[harmonic transition-state theory on rev-vdW-DF2] CH3N* dissociation to CH3* + N* at the (0001) surface of ruthenium (remark: this method missed its lab check on barriers): log10(k_1/s⁻¹), forward step, T = 200 °C = -1.6, log10(k_1/s⁻¹), forward step, T = 300 °C = 1.0, log10(k_1/s⁻¹), forward step, T = 400 °C = 2.9, common logarithm of the rate constant of the back reaction in s⁻¹ per site, at 300 °C and unit coverages = -2.0
[harmonic transition-state theory on r2SCAN+rVV10//rev-vdW-DF2] CH3CH2CH2* dissociation to CH3CHCH2* + H* at the (110) surface of molybdenum (remark: the same calculation in rev-vdW-DF2 missed its lab check on barriers): log10(k_1/s⁻¹), forward step, T = 200 °C = 11.2, log10(k_1/s⁻¹), forward step, T = 300 °C = 11.5, log10(k_1/s⁻¹), forward step, T = 400 °C = 11.8, common logarithm of the rate constant of the back reaction in s⁻¹ per site, at 300 °C and unit coverages = 5.7